Computed values

At the r2SCAN+rVV10//rev-vdW-DF2 level, the CHCC(CH)CHC* fragmentation step giving CHCCHC* + CHC* on an Ru(10-15) slab (remark: the same calculation in rev-vdW-DF2 missed its lab check) shows an activation energy from the adsorbed reactant of 0.41 eV.
At the LAK on r2SCAN geometries level, a Zn atom (bonded to 4 O at 1.92 to 2.04 Å) in low-density non-crystalline InGaZnO4 (mass density 4.75 g/cm³) (defect-free, quenched sample 5) (remark: such values missed their lab check; a learned potential made the glass) shows a ⁶⁷Zn NMR quadrupolar coupling parameter C_Q of 30.7 MHz.
According to HSE06, Si-site B (B_{Si}) in sinoite (Si2N2O) (in its lowest form at each charge) (remark: the supercell may bias an open shell's anisotropy; not checked against measurements) has a formation energy change ΔE_form of the defect in charge state 0 for a -1.5% hydrostatic change in cell volume of -117 meV, a formation energy change ΔE_form of the defect in charge state 0 for a +1.5% hydrostatic change in cell volume of 123 meV, a ΔE_form (-2% biaxial strain, (001) plane, q = 0) of -275 meV, a ΔE_form (+2% biaxial strain, (001) plane, q = 0) of 310 meV, a ΔE^f (q = 0, σ ∥ [100], ε = -1%) of -61 meV and a ΔE^f (q = 0, σ ∥ [100], ε = +1%) of 58 meV.
At the transition-state theory on rev-vdW-DF2//r2SCAN+rVV10 level, RuO4 adsorbed on a full inhibitor layer of pyridine (bound by pyridine → C5H4N* + ½ H2; 4.7 per nm²) on bare Cu(111) (1.48 nm² cell, gas at 10 Pa) (remark: not checked against measurements; the inhibitors move aside, over an unknown barrier; with estimated vibrations) shows a log10(equilibrium coverage) of the molecularly adsorbed species at 250 °C, as a fraction of sites and with reactions neglected of 0.0.
According to transition-state theory on RPBE//r2SCAN+rVV10, the etch step (*O)3Si(OH) + HF(g) + HF(g) → (*O)2SiF(OH) + *OH + HF(g) (HF breaking the Si-O back bond, with a second HF as the proton's relay) on SiO2(101) (α-cristobalite) with a surface hydroxyl density of 4.9 nm⁻² in the form of single silanols (1.63 nm² cell) (remark: r2SCAN+rVV10 missed its lab check on barriers) has a log10 k (k in s⁻¹) at 25 °C, starting from the adsorbed state of -13.0, a log10 k (k in s⁻¹) at 250 °C, starting from the adsorbed state of -2.2 and a log10 k (k in s⁻¹) at 600 °C, starting from the adsorbed state of 3.5.
According to r2SCAN+rVV10, adsorbed C2H2 on amorphous HfO2 at an OH coverage of 6.7 groups per nm² (coverage 0.84 per nm², intact) (remark: one small patch, and a learned potential made the glass) has a minimum C-Hf distance between adsorbate C and surface Hf of 3.09 Å, a largest change in C-H bond length on adsorption of 0.009 Å and a maximum adsorption-induced C–C bond length change of 0.005 Å.
According to r2SCAN+rVV10, CF2 on NH2/H-terminated Si(100)-(2×1), one of each per dimer, with the NH2 groups all on one side of the dimer row (coverage 0.85 per nm², intact) (remark: at best metastable, as a reacted form is lower in r2SCAN+rVV10) has a deformation energy of the surface of 0.30 eV, an adsorbate preparation energy of 0.38 eV, an E_int between the deformed adsorbate and surface of -1.46 eV, a nonlocal dispersion component of E_ads of -0.20 eV, an adsorption-induced change in zero-point energy of 0.06 eV and a maximum adsorbate vibrational wavenumber (harmonic approximation) of 982 cm⁻¹.
At the LAK level, Pd3In in #221 (remark: not checked against measurements) shows a ballistic conductance per unit area across the (001) plane of 0.710 ×10¹⁵ S/m², a ballistic conductance per unit area across the (110) plane of 0.728 ×10¹⁵ S/m², a ballistic conductance per unit area across the (111) plane of 0.724 ×10¹⁵ S/m² and a ballistic conductance per area, mean over all planes of 0.718 ×10¹⁵ S/m².
According to r2SCAN, an In atom (bonded to 5 O; to 6 O without the defect; 2.43 Å from the defect) at an O vacancy holding one H (charge +1; as H on metal; the missing O was bonded to 2 In and 2 Zn; nearest metals Zn at 1.8 Å, In at 2.2 Å, In at 2.4 Å, Zn at 2.6 Å and Zn at 3.0 Å) in amorphous In-Zn oxide (In:Zn = 1:3) (remark: such values missed their lab check, which had only other elements; a learned potential made the glass) has a C_Q(¹¹⁵In) of -119 MHz and a quadrupole asymmetry parameter η of 0.85.
At the HISS level, Zr-site Rh (Rh_{Zr}) in baddeleyite (ZrO2) (net spin 1 μB at charge 0 and 0 μB at charge -1) (remark: such values missed their lab check) shows a vertical emission energy for recombination of a conduction band electron with the defect in charge state 0 of 3.11 eV and a vertical optical ionization energy, electron to the conduction band, initial charge state -1 of 4.85 eV.
According to scalar-relativistic ωB97M-V, an isolated Fe⁰–Re⁰ atom pair (lowest electronic state found, relative to the separate atoms) (remark: not checked against measurements) has a pair potential V(r) at r = 0.7 Å of 698.2 eV, a pair potential V(r) at r = 0.8 Å of 387.8 eV and a pair potential V(r) at r = 0.9 Å of 222.2 eV.
According to HSE06-D3(BJ)//r2SCAN+rVV10 with a CCSD(T) cluster correction, the reaction SiH3(g) + H* → SiH4(g) (abstraction by a radical) at a surface Ge atom next to Si on H-passivated Si(001)-(2×1) (2.36 nm² cell) (remark: not checked against measurements) has a reaction energy from separated reactants to separated products of -0.84 eV, an E(adsorbed products) − E(separated reactants), before desorption of -1.12 eV and an energy needed to release the adsorbed product into the gas phase of 0.28 eV.
At the r2SCAN level, a Hf atom (bonded to 6 O at 2.02 to 2.64 Å and 1 N at 2.23 Å; 2.5 Å into the monoclinic HfO2(001) from the electrode's outer plane) in a stack of m-HfO2(001) between two TaN(001) contacts (remark: one small model of the interface; the stack has a lower, rebuilt form) shows a ground-state atoms-in-molecules (AIM) charge on Hf of 2.65 e and a screening charge (electrons gained) on the core-hole atom in bands within roughly 1 eV of EF of 0.58.
At the PBE0-D3(BJ) level, the gas-phase reaction Fe(dmae)3 → Fe(dmae)2 + dmae (dmae: 2-dimethylaminoethoxo) shows an interatomic distance from iron to the oxygen atom of the leaving ligand in the reactant of 1.836 Å, an interatomic distance from iron to the nitrogen atom of the leaving ligand in the reactant of 3.837 Å, a total Wiberg-Mayer bond index to the leaving ligand of 0.61, a relaxed force constant of the breaking bond of 276 N/m, a total Bader charge of the departing ligand in the reactant complex of -0.64 e and an electronic dissociation energy to frozen fragments of 339 kJ/mol.
According to DD-PBE0 on HSE06 geometries, an O–vacancy defect pair (O_{C}–V_{C}) in 4H-SiC (4H polytype, charge +1, spin 1/2, on the hexagonal site of C and the quasi-cubic site of C, about Cs symmetry, nucleus: Si with 4 C at 1.88 to 1.90 Å, 3.06 Å from the atom with the most spin, mean of 2 alike) has a N↑ − N↓ in the atom's Voronoi cell of 0.016 electrons.
At the HSE06 level, O-site N (N_{O}) in bixbyite Y2O3 (charge 0, spin 1/2, about C1 symmetry, nucleus: Y with 5 O at 2.24 to 2.35 Å and 1 N at 2.32 Å, 2.32 Å from the atom with the most spin) (remark: the isotropic part lacks core polarization) shows a smallest-magnitude principal component of A(⁸⁹Y) of 5.78 MHz, an intermediate-magnitude principal value of the ⁸⁹Y hyperfine tensor of 6.92 MHz and a ⁸⁹Y hyperfine A-tensor eigenvalue of largest magnitude of 7.03 MHz.
At the r2SCAN level, Hf on Mo's site in Mo in Im-3m (remark: the same calculation in PBEsol missed its lab check) shows a diagonal component of the isotropic elastic dipole tensor, P11 = P22 = P33 (positive for lattice expansion) of 7.0 eV.
At the r2SCAN on r2SCAN+rVV10 geometries level, reacted Mo(CO)6 (split into C5MoO5 (on W) and CO (on W)) on clean W(110) surface (coverage 0.88 per nm²) (remark: other products may be lower) shows a work function Φ of the adsorbate/substrate system of 5.32 eV.
At the HSE06+D3(BJ)//r2SCAN+rVV10 level, a lone tungsten adatom on monolayer MoS2 (unreacted with the surface) (remark: the same calculation in r2SCAN+rVV10 missed its lab check; rests on an intact structure that is metastable against reacting with the surface) shows an adsorption energy relative to the isolated gas-phase atom (positive = exothermic) of 2.06 eV.
According to ωB97M-V/C-PCM//B3LYP-D4, Si–N bond cleavage by HF together with H3O⁺ in the silicon nitride cluster model Si(NHSiH3)2F-NHSiH3 in aqueous solution (3 further explicit waters, etchant at 1 mol/L, its parts already together, associative path) (remark: this method missed its lab check; ωB97M-V's Si-N barriers are far below those from measured etch rates) has a Gibbs free energy barrier at 25 °C (largest rise from the reactants or any preceding minimum) of 37.3 kJ/mol and a common logarithm of the transition-state theory (TST) rate per bond per second with 1 molar pre-associated etchant at 25 °C of 6.3.
At the r2SCAN+rVV10 level, the band of the rock of CH3 bonded to C (mixed with the rock of CH2 bonded to C and N; the 3rd highest in wavenumber of 4 such; one mode per cell) at the reacting site after the step Ge-H* + Hf(NEtMe)4 → Ge-Hf(NEtMe)3* + HNEtMe on Ge(100)-(2×1)-H phase with all dimers doubly occupied as H–Ge–Ge–H (1.3 nm² cell) (remark: not checked against measurements; this method's intensities are noisy on Si and Ge, and weak ones by twofold or more; the product may have lower forms) shows an infrared band strength per cell for out-of-plane polarisation of 0.4 km/mol.
At the r2SCAN level, an In atom (bonded to 5 O; to 6 O without the defect; 1.69 Å from the defect) at an O vacancy (charge 0; the missing O was bonded to 2 In and 1 Zn; nearest metals In at 1.7 Å, Zn at 1.8 Å, In at 1.9 Å, In at 3.3 Å and Zn at 3.3 Å) in amorphous phase of In-Ga-Zn-O with 3:1:1 cation stoichiometry (remark: such values missed their lab check, which had only other elements; a learned potential made the glass; it may ionize in a larger cell; includes a lasting rearrangement of the glass) shows a C_Q(¹¹⁵In) of 236 MHz and a quadrupole asymmetry parameter η of 0.25.
According to harmonic transition-state theory on RPBE//rev-vdW-DF2, the reaction AlH(Cp)* → Al(Cp)* + H* on Al-terminated Al3Ti(110) has a log10 of the forward rate coefficient in s⁻¹ at 200 °C of 10.6, a log10 of the forward rate coefficient in s⁻¹ at 300 °C of 11.1, a log10 of the forward rate coefficient in s⁻¹ at 400 °C of 11.5 and a log10 of the reverse rate coefficient in s⁻¹ per surface site at 300 °C, for unit coverages of the reacting species of 10.6.
At the scalar-relativistic PBE0 level, an isolated pair of neutral Mg and Lu atoms (lowest electronic state found, relative to the separate atoms) (remark: not checked against measurements) shows a pair potential V(r) at r = 2 Å of 3.727 eV, a pair potential V(r) at r = 2.2 Å of 2.030 eV, a pair potential V(r) at r = 2.4 Å of 1.086 eV, a pair potential V(r) at r = 2.6 Å of 0.291 eV, a pair potential V(r) at r = 2.8 Å of -0.141 eV and a pair potential V(r) at r = 3 Å of -0.341 eV.
At the PBE0-D3(BJ)//ωB97X-D3(BJ) level, the gas-phase dissociative ionization e⁻ + Ru(CO)(PMe3) → Ru(CO)⁺ + PMe3 + 2 e⁻ (remark: not checked against measurements; a ground state's spin is unsure) shows a thermochemical threshold at 0 K of 9.38 eV.
According to r2SCAN+rVV10 on r2SCAN geometries, interstitial Ru in amorphous Nb2O5 (charge +1, Fermi level at mid-gap, mean over cells' lowest sites) (remark: not checked against measurements; a learned potential made the glass; charge or spin leaves the guest in some cells) has an E_sol (ref. bulk Ru) of 0.63 eV and a formation energy with μ_Ru set to the energy of an isolated Ru atom of -6.04 eV.
According to B3LYP-D4/C-PCM with 12 explicit outer waters, aqueous [Hg(SO4)(H2O)5] (octahedral, singlet, ligand bound by 1 sulfuryl O; ligand, in any protonation state: sulfate) has a mean bond length from Hg to the ligand's sulfuryl O of 2.249 Å, an average Hg–OH₂ bond length of 2.473 Å, a no. of H-bonds donated to outer H₂O of 9 and a number of hydrogen bonds accepted from outer-sphere water molecules of 9.
According to ωB97X-D3(BJ), the CuCl + Si2H6 → Cu(SiH3) + SiH3Cl silylation transition state in the gas phase (singlet path) has an abs(ν_imag) of 201 cm⁻¹, a copper–silicon interatomic distance for the additional bond joining the reactants of 2.35 Å, a Cu–Si Mayer BO (additional inter-reactant bond) of 0.52 and a sum of Hirshfeld atomic charges Σq over the fragment from reactant 1 of 0.11 e.
At the B2GP-PLYP-D3(BJ)//ωB97X-D3(BJ) level, the gas-phase dissociative ionization e⁻ + tBuCOOH → (CH3)3CCO2 + H⁺ + 2 e⁻ (parent molecule: pivalic acid) (remark: this method's mean absolute error is over its lab check's limit) shows a thermochemical threshold at 0 K of 18.09 eV.
According to HSE06, a H interstitial (H_{i}) in C in #227 (charge 0, spin 1/2, about D3d symmetry, nucleus: C with 4 C at 1.52 to 1.54 Å, 3.68 Å from the atom with the most spin, mean of 6 alike) has a principal ¹³C hyperfine coupling constant of smallest magnitude of 7.53 MHz, a principal ¹³C hyperfine coupling constant of intermediate magnitude of 7.66 MHz, a ¹³C hyperfine principal value Azz (largest in magnitude) of 10.1 MHz and a core polarisation term of the ¹³C isotropic HFCC of -0.56 MHz.
At the collision-limit rate theory on ωB97M-V//ωB97X-D3(BJ) level, the gas-phase ligand-exchange reaction HfCl4 + BH3 → HfHCl3 + BH2Cl (remark: not checked against measurements; no saddle was found, and the real rate may be far lower) shows a log₁₀ of an upper limit to the reaction efficiency per collision at 100 °C in the high-pressure limit of -12.2, a log₁₀ of an upper limit to the reaction efficiency per collision at 200 °C in the high-pressure limit of -9.4, a log₁₀ of an upper limit to the reaction efficiency per collision at 300 °C in the high-pressure limit of -7.5 and a log₁₀ of an upper limit to the reaction efficiency per collision at 400 °C in the high-pressure limit of -6.2.
At the r2SCAN-D4//ωB97X-D3(BJ) level, gaseous Mo(CO)2 (name: dicarbonylmolybdenum) (remark: a ground state's spin is unsure) shows an ionisation energy (vertical) of 7.58 eV and an ionization energy (adiabatic) of 7.32 eV.